formula	space group	method	result
strontium zirconium vanadium oxide Sr2ZrVO6	P21/c	r2SCAN+U	EFG tensor eigenvalue Vzz for Sr -3.30 ×10²¹ V/m²; ηQ(Sr) 0.44; Sr NQCC (absolute value) 24.3 MHz; position of the highest-frequency peak in the strontium NQR spectrum 3.99 MHz; EFG tensor eigenvalue Vzz for Zr 6.07 ×10²¹ V/m²; ηQ(Zr) 0.39
ordered Rb2Sn0.5Si0.5S3	Cm	r2SCAN+rVV10	electron m* (∥ b) 0.90 mₑ; effective mass of electrons along the ab-plane normal 1.0 mₑ; effective electron mass in the a direction 2.9 mₑ
CsLiCeTe3	P21/m	r2SCAN+rVV10	nearest-neighbour bond length d(Li–Te) 2.77 angstrom; nearest-neighbour bond length d(Ce–Te) 2.99 angstrom; nearest-neighbour bond length d(Cs–Te) 3.85 angstrom
yttrium iron boride Y2FeB10	Pbam	DFT (r2SCAN)	nearest-neighbour B–B distance 1.66 angstrom; nearest-neighbour bond length d(Fe–B) 2.06 angstrom; nearest-neighbour bond length d(Y–B) 2.79 angstrom